* (100)-oriented intermetallic Ca₂Ir₂In surface in P4/mbm, 13.7 Å slab: r2SCAN+SOC (remark: doubtful: it includes the strain energy of another functional's geometry) surface energy γ 1.12 J/m2